Simulation summary

1. Mg6Sn5Bi in C2/m, Sb substituting for Sn (site 3 of 3), 1 in 10: optB86b-vdW density of electronic states g(E) within roughly 0.4 eV on either side of the Fermi level 0.440 states/eV per atom
2. yttrium copper arsenide (YCu4As2) in P4_2/mnm, no. 136, (100)-oriented surface, 11.0 Å thick film: DFT (r2SCAN) vacuum work function 4.63 eV
3. cesium copper bismuth sulfide (CsCuBi2S4) in P2_1/m, no. 11, Se_S center (next to 4 Bi), 1 of 16 replaced: SG4 (remark: doubtful: it includes the strain energy of another functional's geometry) substitutional energy 0.12 eV
4. NiAgRuCu2Al5 in Cm: PBEsol+DMFT calculated E_gap 0.00 eV
5. ZnInGaSe2Te2 in C2: optB88-vdW calculated E_gap 0.91 eV
6. Co3Cu4Al7 in P4/mmm, Zn substituting for Al (site 1 of 4), 14.3% Zn: PBEsol+DMFT long-time d-shell moment in the paramagnet (maximum over sites) 0.277 μ_B, instantaneous d-shell moment (maximum over sites) 1.327 μ_B
7. intermetallic Mg5Zn in P4/mmm, no. 123: DFT (r2SCAN) E_f -0.01 eV atom⁻¹
8. Mo3VS4Te4 in Pm, As substituting for Te (site 3 of 4), 1 in 8: BEEF-vdW (remark: doubtful: it includes the strain energy of another functional's geometry) substitutional energy 0.39 eV